Simulation summary

interstitial O near the interface of orthorhombic Hf0.5Zr0.5O2(100) on amorphous SiO2, 0.4 Å into the orthorhombic Hf0.5Zr0.5O2 from interface 2, bonded to 1 Hf + 1 Si + 1 Zr at charge +2, bonded to 1 Hf + 1 Si + 1 Zr at charge -2
functional: HISS
remark: one site in one model; the defect moves or rebonds away from this site; the same calculation in HSE06 missed its lab check
effective correlation energy U (charge 0): 2.02 eV
effective correlation energy U (charge -1): -2.06 eV

niobium disilicide (space group P6222), Ti_{Si}, rich limits from the elemental reference phases or the onset of spontaneous vacancy formation, neglecting secondary compound phases
functional: optB86b-vdW on r²SCAN geometries
remark: not checked against measurements
solution energy (Nb-rich, Ti from bulk Ti): 0.15 eV
solution energy (Si-rich, Ti from bulk Ti): 0.95 eV

normal-density SiO2 continuous random network generated by bond switching, reaction Si-O + HBr → Si-Br + H-O of one molecule with one Si-O bond, one typical bond, r = 1.6 Å, θ(Si–O–Si) = 147°, nearest neighbors of attacked Si: 4 O, of leaving O: 2 Si
functional: transition-state theory on r²SCAN+rVV10
remark: not checked against measurements; the glass is a bond-switching model; the highest of 3 saddles; the attacked bond doesn't fully break; a higher saddle may lie on the way; no tunnelling or back reaction
log10 of the prefactor in s⁻¹ (including the zero-point term, 900 °C): 12.0

reaction Ru(hfac)2(CO)2(g) + 3/2 CH3OH(g) → Ru(s) + 4 CF3CHO(g) + C2H4(g) + 7/2 CO(g), hfac: hexafluoroacetylacetonate
functional: ωB97M(2) with measured sublimation enthalpies
remark: the same calculation in ωB97M-V missed its lab check
reaction enthalpy at 298 K: 4.73 eV

AlH2Cp adsorbed on Al/Ru-terminated RuAl(110)
functional: r²SCAN+rVV10//rev-vdW-DF2
remark: the same calculation in rev-vdW-DF2 missed its lab check; an adsorbate's ring lies on the surface, and has nearly left its metal; the slab's lower magnetic state isn't used
formation energy (against AlH2Cp(g)): -4.77 eV
formation energy (against Al(s), CH4(g) and H2(g)): 2.64 eV

wurtzite GaN (space group P63mc), interstitial Rh, charge 0, spin 1/2, about C1 symmetry, nucleus: N with 4 Ga at 1.91 to 2.12 Å and 1 Rh at 2.29 Å, 2.29 Å from the atom with the most spin
functional: HSE06
principal ¹⁴N hyperfine value (smallest in size): 9.74 MHz
principal ¹⁴N hyperfine value (middle in size): 9.83 MHz
principal ¹⁴N hyperfine value (largest in size): 20.5 MHz
core-polarization part of the isotropic ¹⁴N hyperfine coupling: -3.15 MHz

amorphous InGaZnO4 cooled from the melt at 270 K/ps, O atom (neighbours Ga at 1.94 Å (which has 3 O), In at 2.11 Å (5 O), In at 2.20 Å (5 O), In at 2.28 Å (6 O); 3.57 Å from the defect) at an O vacancy holding one H (charge 0; as H on metal; the missing O was bonded to 2 In and 1 Ga; nearest metals Ga at 1.9 Å, In at 2.3 Å, Zn at 2.7 Å, In at 2.7 Å and In at 3.6 Å)
functional: LAK on r²SCAN geometries
remark: a learned potential made the glass; it may ionize in a larger cell; this form is never the stable one in HSE06
net s spin on the atom (in its PAW sphere): 0.008 electrons
net p spin on the atom (in its PAW sphere): 0.048 electrons

gallium zinc oxide (amorphous, 1 Ga per 1 Zn), Zn atom (bonded to 4 O; 3.82 Å from the defect) at an O vacancy with one H 4.0 Å away (charge -1; as H on metal; the missing O was bonded to 2 Ga and 2 Zn; the metals nearest to the vacant site are Ga at 1.3 Å, Zn at 1.8 Å, Zn at 2.1 Å, Zn at 3.2 Å and Zn at 3.4 Å)
functional: r2SCAN
remark: not checked against measurements; a learned potential made the glass; metals trap two of the electrons; without the cell's charged background, about 0.2 eV higher per unit of positive charge; with the core hole its sign may differ
initial-state Zn 1s binding-energy shift (relative to its element's mean in the defect-free film): -0.05 eV
initial-state Zn 1s binding-energy shift (relative to the same atom without the defect): 0.07 eV

Si-C bond oxidation of Si(OH)F2-CH2SiH3 (cluster model for SiC or SiCO) by aqueous H2O2, 3 more waters included explicitly, 1 mol dm⁻³ etchant, oxidation proceeds stepwise
functional: ωB97M-V/SMD//B3LYP-D4
remark: this method missed its lab check; probably too high, as this functional overestimates saddles with a long O-O bond
Gibbs energy of the second transition state relative to the separated reactants (C-O forms, Si-C breaks, O-O breaks and H transfer, 25 °C): 135.3 kJ/mol

intermediate in the aqueous cleavage of the B-O bond of B(OH)2-OSi(OH)3 (a cluster model of borosilicate glass) by OH⁻, 1 further explicit water, etchant at 1 mol/L, associative path; at this point: adduct
functional: ωB97M-V/SMD//B3LYP-D4
B-O Wiberg bond order (bond to the leaving group): 0.74
intrinsic atomic orbital charge on the central B: 0.89 e
intrinsic atomic orbital charge on the leaving O: -0.94 e

surface-fluorinated (-111)-oriented monoclinic HfO2 (fluorine areal density 18.3 nm⁻²), F atom (bonded to W; F-W 1.83 Å; one of 4 alike) of intact adsorbed WF6, 0.76 nm⁻² coverage
functional: r²SCAN on r²SCAN+rVV10 geometries
remark: the surface is metastable, as it has a lower form; a bond of the surface opens
Bader charge of F (ground state): -0.55 e
Bader charge of F (with the core hole, counting its charge): 0.07 e
adsorbate's gain of Bader electrons with the core hole (which overstates the charge transfer): 0.05
range of the initial-state F 1s shifts over the like atoms (highest less lowest): 0.07 eV

aqueous-phase Si–Si bond scission by water (aided by H3PO4) in the SiH(SiH3)F-SiH3 cluster model of Si, 3 additional explicit waters, etchant concentration 1 mol/L, associative mechanism, alternative to the lowest-energy path located
functional: ωB97M-V/SMD//B3LYP-D4
remark: this method missed its lab check
Gibbs energy barrier at 25 °C (largest rise from the reactants or any minimum reached first): 106.0 kJ/mol

reaction Ni(tmeda)Cl2* → Ni(CH3N(CH3)CH2CHN(CH3)CH3)Cl2* + H* on Al/Ni-terminated NiAl(110) precovered with 21.9 Ni per nm², 1.64 nm² cell, tmeda: tetramethylethylenediamine
functional: harmonic transition-state theory on r²SCAN+rVV10//rev-vdW-DF2
remark: the same calculation in rev-vdW-DF2 missed its lab check on clean surfaces' barriers; may include the slab's own magnetism; the program warned about an electronic state; an adsorbed state may be short-lived; the barrier may be too low, as DFT didn't follow the whole path; may be too fast, as any rise to the separated fragments isn't counted; may be bound too weakly, as this method favours another spin
log10 of the forward rate constant in s⁻¹ (200 °C): 2.1
log10 of the forward rate constant in s⁻¹ (300 °C): 4.0
log10 of the forward rate constant in s⁻¹ (400 °C): 5.3

O interstitial in 1:1:2 (In:Ga:Zn) amorphous In-Ga-Zn oxide, where the defect of charge 0 is a peroxide species, each O coordinated to Ga and Zn, the first at 1.93 and 2.04 Å, the second at 1.89 and 1.97 Å, respectively
functional: r2SCAN
remark: a learned potential made the glass; not checked against measurements, and a related check on crystals missed; a single hole may be bound too weakly; one site in one model; includes a lasting rearrangement of the glass; the holes would rather be in the valence band
transition level below conduction band (0/-1): 1.48 eV
transition level above valence band (0/-1): -0.15 eV

germanium (space group Fd-3m), periodically ordered alloy containing 1 In_Ge per 16 Ge lattice sites, charge-neutral Ge15In cell with F-43m symmetry, under [111] uniaxial tensile stress, remaining stresses zero
functional: r2SCAN
transverse strain (along [1-10], at 15% tensile strain): -2.0 %
transverse strain (along [1-10], at 17.5% tensile strain): -2.2 %
transverse strain (along [1-10], at 20% tensile strain): -2.6 %

reaction Ir(C2H4)2(Cp)* + O* → Ir(C2H4)2* + cyclo[CH(O)CHCHCHCH]* on Ir(211)
functional: harmonic transition-state theory on optB88-vdW//rev-vdW-DF2
remark: the same calculation in rev-vdW-DF2 missed its lab check on barriers; an adsorbate's ring lies on the surface, and has nearly left its metal; the barrier may be far too high, as the path may not begin at the reactant's lowest pose; only an estimate, as no saddle converged
log10 of the forward rate constant in s⁻¹ (200 °C, per site at unit coverages): -10.3
log10 of the forward rate constant in s⁻¹ (300 °C, per site at unit coverages): -6.0
log10 of the forward rate constant in s⁻¹ (400 °C, per site at unit coverages): -3.0

the reaction Si3H8* → SiH3SiH2SiH2* + H* on Co/Si-terminated CoSi(100) precovered with 0.6 iPr-dad per nm², 1.56 nm² cell, iPr-dad: 1,4-diisopropyl-1,4-diazabutadiene
functional: harmonic transition-state theory on r²SCAN+rVV10//rev-vdW-DF2
remark: the same calculation in rev-vdW-DF2 missed its lab check on clean surfaces' barriers; an adsorbate has partly split; an adsorbed state may be short-lived; it may split as it lands; the slab's lower magnetic state isn't used
log10 of the forward rate constant in s⁻¹ (200 °C): 8.1
log10 of the forward rate constant in s⁻¹ (300 °C): 9.0
log10 of the forward rate constant in s⁻¹ (400 °C): 9.7

HfZrO4 (space group Pc), Al on Hf's site next to Al on Zr's site, polar orthorhombic phase, Hf and Zr in alternate (001) planes, charge -1, spin 1/2, about C1 symmetry, nucleus: Al with 6 O at 1.85 to 1.99 Å, part of the defect, 1.99 Å from the atom with the most spin
functional: PBEsol on HSE06 geometries
remark: this charge is never the stable one; the isotropic part lacks core polarization
isotropic ²⁷Al hyperfine coupling a: -20.6 MHz
axial ²⁷Al hyperfine coupling b (A∥ = a + 2b): 0.59 MHz

a free-standing (110) film of 4 cation layers cut from α-PbO2-type (Pbcn) SnO2, indexed on a 4.7 × 5.7 × 5.2 Å cell, with 2 HF taken up on each face per 39 Å² cell
functional: r²SCAN+rVV10
remark: not checked against measurements
spacing between cation layers 1 and 2 (counted from the surface, mean of both faces): 3.640 Å
spacing between cation layers 2 and 3 (counted from the surface, mean of both faces): 3.642 Å

bare (100) surface of TiN, ordered monolayer of the carboxylic acid C12H22O2 (R-COOH → RCOO* + ½ H2, R = undec-10-enyl), Γ = 3.74 molecules nm⁻², 1/cell
functional: optB88-vdW on rev-vdW-DF2 geometries
remark: not checked against measurements
reaction energy per molecule (from the uncoated surface and the gas, negative if favourable): -3.64 eV

monoclinic zirconium oxide, C_{O}, O site in a shell of 3 Zr, mean radius 2.09 Å, charge states +5 and +4 with net moments of 1 μB and 0 μB respectively, the +5 state being metastable
functional: HSE06
remark: it has rearranged away from the named sites; one charge is never the lowest (negative U)
transition level above valence band (+5/+4): 1.43 eV
transition level below conduction band (+5/+4): 3.86 eV

In2O3 with an amorphous structure, In atom (neighbours O at 2.05, 2.08, 2.12 and 2.33 Å; nearest metal In at 3.26 Å; 2.1 Å from the defect) with the most spin in its sphere at an O vacancy with one H 3.3 Å away (charge 0; as H on metal; the missing O was bonded to 3 In; the metals nearest to the vacant site are In at 1.6 Å, In at 2.1 Å, In at 2.4 Å, In at 3.1 Å and In at 3.8 Å)
functional: HSE06 on r²SCAN geometries
remark: not checked against measurements; a learned potential made the glass; this method's Ga and In couplings were 30 to 70% too small in two measured radicals; the isotropic part lacks core polarization; this form is never the stable one in HSE06
isotropic ¹¹⁵In hyperfine coupling: 1706 MHz
principal ¹¹⁵In hyperfine value (smallest in size): 1639 MHz
principal ¹¹⁵In hyperfine value (middle in size): 1641 MHz
principal ¹¹⁵In hyperfine value (largest in size): 1837 MHz

an O vacancy near the interface of amorphous La2O3 on amorphous HfO2, 3.2 Å into the amorphous HfO2 from interface 2, at a site bonded to 3 Hf
functional: HISS
remark: one site in one model; a metastable level in HSE06; the same calculation in HSE06 missed its lab check
transition level above valence band of amorphous La2O3 (+1/0): 3.97 eV

pristine Al(111), surface Al atom (bonded to 6 Al, and to Cl of the adsorbate; 0.3 Å above the adsorbate-free surface's top heavy atom) beside the adsorbed product of the step BCl3 → BCl2* + Cl*, 0.91 nm⁻² coverage
functional: PBEsol ΔSCF on r²SCAN+rVV10 geometries
remark: its lab check passed, but had no case like this; the product may have lower forms
core-level Al 2p3/2 binding energy (from the Fermi level, calibrated to one measured line): 73.04 eV
core-level Al 2p3/2 binding-energy shift (relative to the substrate's own line): 0.40 eV